Computed values

When Ag2 Ge1 S4 Zn1 (Pc, No. 7) (in the Ag<sub>2</sub>ZnSiS<sub>4</sub> lattice) is calculated with PBEsol (remark: without LO-TO splitting), the highest optical phonon frequency at Γ is 392 cm⁻¹.
We ran r²SCAN on Au3 Li1 Y4 (P4/mmm, No. 123) (+2.4% biaxial strain parallel to (001)) (remark: without LO-TO splitting) and found that its highest optical phonon frequency at Γ is 318 cm⁻¹.
When Mo2 Pt1 Ti1 (Ama2, No. 40) is calculated with PBEsol (remark: without LO-TO splitting), the highest optical phonon frequency at Γ is 330 cm⁻¹.
When Ca2 Pb1 Sb2 (Immm, No. 71) is calculated with PBEsol (remark: without LO-TO splitting), the highest optical phonon frequency at Γ is 190 cm⁻¹.
When NaLiBe2Sb2 (P-3m1) is calculated with AM05 (remark: without LO-TO splitting), the highest optical phonon frequency at Γ is 480 cm⁻¹.
We ran PBEsol on Cu1 Ge1 Ta1 (P6<sub>3</sub>/mmc, No. 194) (in the ZrCuGe lattice) (remark: without LO-TO splitting) and found that its highest optical phonon frequency at Γ is 267 cm⁻¹.
We ran PBEsol on Al2 B1 In1 P4 (Amm2, No. 38) (remark: without LO-TO splitting) and found that its highest optical phonon frequency at Γ is 591 cm⁻¹.
When Be1 Cd4 Te5 (R3m, No. 160) (+2% [0001] uniaxial strain, lateral dimensions fixed) is calculated with PBEsol (remark: without LO-TO splitting), the highest optical phonon frequency at Γ is 448 cm⁻¹.
We ran PET-MAD-S 1.6 (machine-learned potential) on Ag2 Fr1 Rb1 Te2 (P-3m1, No. 164) (remark: without LO-TO splitting) and found that its highest optical phonon frequency at Γ is 126 cm⁻¹.
When Ta3Ru4Cu (Pmmm) (+1.5% uniaxial strain along [001]) is calculated with HSE06 (remark: without LO-TO splitting), the highest optical phonon frequency at Γ is 236 cm⁻¹.
When VMo3 (Immm) is calculated with HSE03 (remark: without LO-TO splitting), the highest optical phonon frequency at Γ is 300 cm⁻¹.
When Pt1 Se6 Sn1 Ti1 (Cm, No. 8) is calculated with MACE-MPA-0+D3(BJ) (machine-learned potential) (remark: without LO-TO splitting), the highest optical phonon frequency at Γ is 237 cm⁻¹.
When C3 Ta1 V1 W1 (R3, No. 146) is calculated with PBEsol (remark: without LO-TO splitting), the highest optical phonon frequency at Γ is 633 cm⁻¹.
We ran PBEsol on B2 Ba1 Cu3 (P6/mmm, No. 191) (remark: without LO-TO splitting) and found that its highest optical phonon frequency at Γ is 444 cm⁻¹.
When full-Heusler TiFe<sub>2</sub>Ge is calculated with HSE06 (remark: without LO-TO splitting), the highest optical phonon frequency at Γ is 323 cm⁻¹.
When In1 Si1 Sr2 (Amm2, No. 38) is calculated with HSE06 (remark: without LO-TO splitting), the highest optical phonon frequency at Γ is 237 cm⁻¹.
We ran PET-OMAD-S (machine-learned potential) on ordered InSe<sub>0.5</sub>S<sub>0.5</sub> (P2/m, No. 10) (remark: doubtful: it relaxed to a cell whose proportions differ from the given one's by over 8%; without LO-TO splitting) and found that its highest optical phonon frequency at Γ is 296 cm⁻¹.
We ran PBEsol on silver aluminium selenide (R-3m, No. 166) (remark: without LO-TO splitting) and found that its highest optical phonon frequency at Γ is 341 cm⁻¹.
When BAl3P3Sb (Pmm2) is calculated with PET-MAD-S 1.6 (machine-learned potential) (remark: without LO-TO splitting), the highest optical phonon frequency at Γ is 632 cm⁻¹.
When delafossite ScCuO<sub>2</sub> (R-3m, No. 166) (+1.5% biaxial strain in (11-20), no Poisson relaxation) is calculated with MACE-MPA-0 (machine-learned potential) (remark: without LO-TO splitting), the highest optical phonon frequency at Γ is 613 cm⁻¹.
When Ba2 Mn1 O6 Te1 (Fm-3m, No. 225) (-1.5% biaxial strain parallel to (001)) is calculated with PBE0 (remark: not the ground state; without LO-TO splitting), the highest optical phonon frequency at Γ is 733 cm⁻¹.
When Ag1 In4 Ni1 (P4/mmm, No. 123) (pressurized to 1.5 GPa) is calculated with r²SCAN (remark: without LO-TO splitting), the highest optical phonon frequency at Γ is 195 cm⁻¹.
We ran PBEsol on cassiterite (stannic oxide) (-2% biaxial strain parallel to (110)) (remark: without LO-TO splitting) and found that its highest optical phonon frequency at Γ is 780 cm⁻¹. In the lab, unstrained SnO2 (rutile, P42/mnm) shows a highest zone-centre phonon of 777 cm⁻¹ (single crystal, B2g mode).
We ran PBEsol on Ca1 Co1 H6 Li1 (F-43m, No. 216) (+2% biaxial strain parallel to (110)) (remark: without LO-TO splitting) and found that its highest optical phonon frequency at Γ is 1879 cm⁻¹.
When Ir7 Ru1 (Fm-3m, No. 225) is calculated with PET-OMAD-S (machine-learned potential) (remark: without LO-TO splitting), the highest optical phonon frequency at Γ is 205 cm⁻¹.
When rubidium auride (Fm-3m, No. 225) (in the CsAu lattice) is calculated with PBEsol (remark: without LO-TO splitting), the highest optical phonon frequency at Γ is 53 cm⁻¹.
We ran r²SCAN on ordered PbSe<sub>0.5</sub>S<sub>0.25</sub>Te<sub>0.25</sub> (Cm, No. 8) (uniaxial strain ∥ [001]: +2%) (remark: without LO-TO splitting) and found that its highest optical phonon frequency at Γ is 170 cm⁻¹.
When ordered MgSn<sub>0.5</sub>Ge<sub>0.5</sub>N<sub>2</sub> (Pmn2<sub>1</sub>, No. 31) (uniaxial strain ∥ [100]: -1%) is calculated with r²SCAN (remark: without LO-TO splitting), the highest optical phonon frequency at Γ is 734 cm⁻¹.
When ScGaO3 (P63/mmc) is calculated with r²SCAN (remark: without LO-TO splitting), the highest optical phonon frequency at Γ is 692 cm⁻¹.
We ran PBEsol on LiCa2NTe (P4/mmm) (remark: without LO-TO splitting) and found that its highest optical phonon frequency at Γ is 391 cm⁻¹.
We ran MACE-MPA-0 (machine-learned potential) on Al3 Ni1 Pt1 Zn1 Zr3 (P-6, No. 174) (remark: without LO-TO splitting) and found that its highest optical phonon frequency at Γ is 324 cm⁻¹.
When Hf2Mn3Ir (R-3m) (-1% biaxial strain in the (11-20) plane) is calculated with PBEsol (remark: not the ground state; doubtful; without LO-TO splitting), the highest optical phonon frequency at Γ is 328 cm⁻¹.